Crystal; Space group; System; Functional; Typical spacing from one rhodium atom to the closest other rhodium atom [Å]; Typical nearest-neighbor distance from Rh to Ni [Å]; Typical nearest-neighbor distance from Rh to Al [Å]; Typical spacing from one nickel atom to the closest other nickel atom [Å]; Typical nearest-neighbor distance from Ni to Al [Å]; Typical spacing from one aluminum atom to the closest other aluminum atom [Å]
nickel monoaluminide; Pm-3m; randomly placed Rh atoms on Ni sites, 2.8 per 100 lattice sites, or 6% of the Ni sites; PBEsol; 4.51; 2.85; 2.51; 2.85; 2.47; 2.84